{"formula": "Sr3Ca5As4", "sg": "C2", "case": "+2.25% shear strain between [010] and [001]", "xc": "MACE-MPA-0+D3(BJ) (machine-learned potential)", "energy difference ΔE with respect to the unstrained lattice [meV/atom]": 1.166, "shear stress τ [GPa]": 0.582}
{"formula": "RbNaMgO2", "sg": "C2/c", "case": "+3% biaxial strain in the (001) plane, other dimensions held", "xc": "AM05", "energy difference ΔE with respect to the unstrained lattice [meV/atom]": 9.319, "average of the two in-plane principal stresses (tension taken as positive) [GPa]": 2.810}
{"formula": "rutile SnO2", "sg": "P42/mnm", "case": "-0.8% uniaxial strain along [110]", "xc": "BEEF-vdW", "energy difference ΔE with respect to the unstrained lattice [meV/atom]": 0.877, "uniaxial stress (+ tensile, − compressive) [GPa]": -2.441}
{"formula": "K2 Sn1 Sr1 Te4", "sg": "I-42m", "case": "+1.5% strain along the [100] axis, no transverse cell relaxation", "xc": "r2SCAN", "energy difference ΔE with respect to the unstrained lattice [meV/atom]": 0.771, "uniaxial stress (+ tensile, − compressive) [GPa]": 0.433}
{"formula": "CdLa3O", "sg": "Pm-3m", "case": "+2% uniaxial strain along [110]", "xc": "optB88-vdW", "energy difference ΔE with respect to the unstrained lattice [meV/atom]": 2.675, "uniaxial stress (+ tensile, − compressive) [GPa]": 1.681}
{"formula": "Al1 As2 Ga5 P4", "sg": "P3m1", "case": "under uniaxial strain of -1% in the [11-20] direction", "xc": "GFN1-xTB (tight binding)", "energy difference ΔE with respect to the unstrained lattice [meV/atom]": 0.486, "uniaxial stress (+ tensile, − compressive) [GPa]": -0.686}
{"formula": "CdI2-type HfSe2", "case": "biaxial ε_∥ = +0.75%, (0001) plane", "xc": "PET-OMat-S+D3(BJ) (machine-learned potential)", "energy difference ΔE with respect to the unstrained lattice [meV/atom]": 1.237, "average of the two in-plane principal stresses (tension taken as positive) [GPa]": 1.067}
{"formula": "ZrTiTe4", "sg": "P2/m", "case": "+3.6% shear strain between [010] and [100]", "xc": "HSE06+D3(BJ)", "energy difference ΔE with respect to the unstrained lattice [meV/atom]": 3.538, "shear stress τ [GPa]": 1.155}
{"formula": "GaAlAsSb", "sg": "P3m1", "case": "-1.2% biaxial strain in the (0001) plane", "xc": "PET-OMat-S (machine-learned potential)", "energy difference ΔE with respect to the unstrained lattice [meV/atom]": 3.157, "average of the two in-plane principal stresses (tension taken as positive) [GPa]": -1.601}
{"formula": "As4 Cd1 Si2 Zn1", "sg": "I-4", "case": "biaxial ε_∥ = -1%, (100) plane", "xc": "PBEsol", "energy difference ΔE with respect to the unstrained lattice [meV/atom]": 1.508, "average of the two in-plane principal stresses (tension taken as positive) [GPa]": -1.087}
{"formula": "N3 W1 Y1", "sg": "R3c", "case": "under uniaxial strain of -1% in the [11-20] direction", "xc": "rev-vdW-DF2", "energy difference ΔE with respect to the unstrained lattice [meV/atom]": 0.791, "uniaxial stress (+ tensile, − compressive) [GPa]": -2.134}
{"formula": "Se2 Sn7 Te5", "sg": "C2/m", "case": "[100]–[010] shear strain: +3%", "xc": "r2SCAN", "energy difference ΔE with respect to the unstrained lattice [meV/atom]": 4.418, "shear stress τ [GPa]": 1.542}
{"formula": "ZrSe3", "sg": "P21/m", "case": "+3% biaxial strain in the (001) plane, other dimensions held", "xc": "GFN1-xTB (tight binding)", "energy difference ΔE with respect to the unstrained lattice [meV/atom]": 15.37, "average of the two in-plane principal stresses (tension taken as positive) [GPa]": 3.482}
{"formula": "Al1 Ga1 S2 Se1", "sg": "Cm", "case": "under uniaxial strain of +1.2% in the [010] direction", "xc": "PET-OMAD-S (machine-learned potential)", "energy difference ΔE with respect to the unstrained lattice [meV/atom]": 0.941, "uniaxial stress (+ tensile, − compressive) [GPa]": 1.063}
{"formula": "Al2 P1 Sb1", "sg": "R3m", "case": "under uniaxial strain of +0.75% in the [0001] direction", "xc": "MACE-MPA-0 (machine-learned potential)", "energy difference ΔE with respect to the unstrained lattice [meV/atom]": 0.444, "uniaxial stress (+ tensile, − compressive) [GPa]": 0.758}
{"formula": "Ca3AlO", "sg": "Pm-3m", "case": "-1% uniaxial strain along [110]", "xc": "HSE06", "remark": "doubtful: the k-mesh, or the interpolation on it, may be too coarse", "energy difference ΔE with respect to the unstrained lattice [meV/atom]": 0.789, "uniaxial stress (+ tensile, − compressive) [GPa]": -1.111}
{"formula": "ZnO", "sg": "P3m1", "case": "-1.2% biaxial strain in the (0001) plane", "xc": "Tersoff (force field)", "energy difference ΔE with respect to the unstrained lattice [meV/atom]": 2.382, "average of the two in-plane principal stresses (tension taken as positive) [GPa]": -2.729}
{"formula": "monoclinic HfMo2O8", "sg": "C2/c", "case": "biaxial ε_∥ = +1%, (001) plane", "xc": "PET-OMAD-S (machine-learned potential)", "energy difference ΔE with respect to the unstrained lattice [meV/atom]": 1.494, "average of the two in-plane principal stresses (tension taken as positive) [GPa]": 1.831}
{"formula": "Mn1 O3 Si1", "sg": "R-3", "case": "biaxially strained by +1.6% in the (0001) plane, cell otherwise fixed", "xc": "rigid-ion Morse (force field)", "energy difference ΔE with respect to the unstrained lattice [meV/atom]": 6.093, "average of the two in-plane principal stresses (tension taken as positive) [GPa]": 5.746}
{"formula": "zinc-blende ZnS", "case": "+3% strain along the [110] axis, no transverse cell relaxation", "xc": "PBEsol", "energy difference ΔE with respect to the unstrained lattice [meV/atom]": 6.545, "uniaxial stress (+ tensile, − compressive) [GPa]": 3.814}
{"formula": "D019 Ni3In", "case": "biaxial ε_∥ = +3%, (11-20) plane", "xc": "PET-OMat-S (machine-learned potential)", "energy difference ΔE with respect to the unstrained lattice [meV/atom]": 17.04, "average of the two in-plane principal stresses (tension taken as positive) [GPa]": 6.837}
{"formula": "Cu2 S3 Si1", "sg": "Imm2", "case": "biaxial ε_∥ = -0.75%, (010) plane", "xc": "MS0", "energy difference ΔE with respect to the unstrained lattice [meV/atom]": 1.500, "average of the two in-plane principal stresses (tension taken as positive) [GPa]": -1.149}
{"formula": "Mg2 N2 Zn1", "sg": "I4/mmm", "case": "under uniaxial strain of +2% in the [100] direction", "xc": "r2SCAN", "energy difference ΔE with respect to the unstrained lattice [meV/atom]": 3.571, "uniaxial stress (+ tensile, − compressive) [GPa]": 4.857}
{"formula": "Sn6STe5", "sg": "P-3m1", "case": "-1.5% biaxial strain in the (10-10) plane", "xc": "r²SCAN+SOC", "energy difference ΔE with respect to the unstrained lattice [meV/atom]": 3.327, "average of the two in-plane principal stresses (tension taken as positive) [GPa]": -1.167}
{"formula": "O6 Ru2 Sr1", "sg": "P-31m", "case": "[1-100]–[0001] shear strain: +0.75%", "xc": "vdW-DF3-opt2", "energy difference ΔE with respect to the unstrained lattice [meV/atom]": 0.098, "shear stress τ [GPa]": 0.311}
{"formula": "Au1 Br1 Cl1 I1 Na4", "sg": "P2/m", "case": "under uniaxial strain of -0.8% in the [001] direction", "xc": "PBEsol", "energy difference ΔE with respect to the unstrained lattice [meV/atom]": 0.135, "uniaxial stress (+ tensile, − compressive) [GPa]": -0.201}
{"formula": "Al2 In3 P2 Sb3", "sg": "R3m", "case": "biaxial ε_∥ = +3%, (0001) plane", "xc": "SevenNet-0 (machine-learned potential)", "energy difference ΔE with respect to the unstrained lattice [meV/atom]": 11.63, "average of the two in-plane principal stresses (tension taken as positive) [GPa]": 2.001}
{"formula": "Be1 Cd4 Te5", "sg": "R3m", "case": "+2% strain along the [0001] axis, no transverse cell relaxation", "xc": "PBEsol", "energy difference ΔE with respect to the unstrained lattice [meV/atom]": 3.131, "uniaxial stress (+ tensile, − compressive) [GPa]": 1.566}
{"formula": "As1 In6 N1 P4", "sg": "R3", "case": "biaxial ε_∥ = -2%, (0001) plane", "xc": "r2SCAN", "energy difference ΔE with respect to the unstrained lattice [meV/atom]": 9.525, "average of the two in-plane principal stresses (tension taken as positive) [GPa]": -3.253}
{"formula": "Ca2 S4 Th1", "sg": "Cmmm", "case": "under uniaxial strain of -1.5% in the [001] direction", "xc": "PET-MAD-S 1.6 (machine-learned potential)", "energy difference ΔE with respect to the unstrained lattice [meV/atom]": 1.915, "uniaxial stress (+ tensile, − compressive) [GPa]": -1.547}
{"formula": "GeS2", "sg": "I-42d", "case": "+1.5% biaxial strain in the (001) plane", "xc": "LDA", "remark": "doubtful: it relaxed to a cell whose proportions differ from the given one's by over 8%", "energy difference ΔE with respect to the unstrained lattice [meV/atom]": 0.448, "average of the two in-plane principal stresses (tension taken as positive) [GPa]": 0.201}
{"formula": "Cu4 S6 Si1 Sn1", "sg": "Cm", "case": "biaxial ε_∥ = -3.6%, (001) plane", "xc": "PBEsol", "energy difference ΔE with respect to the unstrained lattice [meV/atom]": 22.77, "average of the two in-plane principal stresses (tension taken as positive) [GPa]": -5.566}